Simulation summary

the gas-phase dissociative electron attachment e⁻ + Ru(PMe3) → Ru⁻ + PMe3 was studied in B2GP-PLYP-D3(BJ)//ωB97X-D3(BJ) (remark: not checked against measurements; spin-contaminated; an atom's spin-orbit lowering may be too small), where its thermochemical threshold energy at 0 K equals 0.75 eV.
Within PBE0-D3(BJ)//ωB97X-D3(BJ), the gas-phase dissociative ionization e⁻ + GaHEt → GaEt + H⁺ + 2 e⁻ (remark: not checked against measurements) is found to have a thermochemical threshold energy at 0 K of 15.30 eV.
the gas-phase ion-pair formation e⁻ + Ti(OMe)3(SMe) → Ti(OMe)2(SMe)⁺ + OCH3⁻ + e⁻ was studied in ωB97M-V//ωB97X-D3(BJ) (remark: not checked against measurements), where its thermochemical threshold energy at 0 K equals 9.33 eV.
the gas-phase dissociative electron attachment e⁻ + ZnHPh → ZnPh + H⁻ was studied in ωB97M-V//ωB97X-D3(BJ) (remark: not checked against measurements), where its thermochemical threshold energy at 0 K equals 2.63 eV.
the H⁺ + NCO⁻ ion-pair channel of gas-phase HNCO under electron impact (parent molecule: isocyanic acid) was studied in B2GP-PLYP-D3(BJ)//ωB97X-D3(BJ) (remark: not checked against measurements), where its thermochemical threshold energy at 0 K equals 14.71 eV.
Within ωB97M-V//ωB97X-D3(BJ), the gas-phase dissociative ionization e⁻ + Mg(thd)2 → Mg(thd)⁺ + thd + 2 e⁻ (thd: 2,2,6,6-tetramethyl-3,5-heptanedionato) (remark: not checked against measurements) is found to have a thermochemical threshold energy at 0 K of 11.34 eV.
the gas-phase DEA reaction MnOBr₂ + e⁻ → MnOBr + Br⁻ was studied in CCSD(T)//ωB97X-D3(BJ) (remark: not checked against measurements; some of this molecule's thresholds have a large triples correction; spin-contaminated), where its thermochemical threshold energy at 0 K equals -0.91 eV.
Within CCSD(T)//ωB97X-D3(BJ), the gas-phase dissociative ionization e⁻ + Mo(CO)(NH3) → Mo(NH3)⁺ + CO + 2 e⁻ (remark: not checked against measurements) is found to have a thermochemical threshold energy at 0 K of 6.66 eV.